formula & space group & system & method & result \\
\hline
ordered NbSi$_{0.75}$Ge$_{0.25}$Se & I-42m, #121 & - & DFT (LDA) & density of states N(E) averaged over approximately E$_F$ ± 0.4 eV 0.459 states/eV per atom \\
ordered Ga$_{0.25}$Al$_{0.75}$As$_{0.25}$Sb$_{0.75}$ & P3m1, #156 & +1.2% uniaxial strain along [0001] & DFT-r2SCAN & total energy per atom referenced to zero strain 1.445 meV per atom; stress along the uniaxial loading direction (positive for tension) 1.385 GPa \\
Ba$_2$OS & R-3m, #166 & - & optB88-vdW & computed direct gap E$_g$,dir 2.213 eV \\
InGaAl2N4 & P-42m & -1% biaxial strain in the (001) plane & PET-OMat-S (machine-learned potential) & total energy per atom referenced to zero strain 1.890 meV per atom; average in-plane normal stress (+ tensile, − compressive) -2.533 GPa \\